{"compound": "Ba0.5Pb0.5SnO3/SrZrO3 on SrZrO3(001)", "method": "a dielectric-dependent hybrid with spin–orbit coupling", "valence-band offset (Ba0.5Pb0.5SnO3 minus SrZrO3) [eV]": 0.366, "calculated bandgap of Ba0.5Pb0.5SnO3 [eV]": 3.02, "calculated bandgap of SrZrO3 [eV]": 5.93}
{"compound": "β-(AlxGa1−x)2O3 (x = 0.375)/β-Al0.75In0.5Ga0.75O3 interface (substrate: β-Ga2O3(010))", "method": "a dielectric-dependent hybrid with spin–orbit coupling", "remark": "this method failed a lab check: barrier for holes", "valence-band offset (β-Al0.75Ga1.25O3 minus β-Al0.75In0.5Ga0.75O3) [eV]": -0.0309}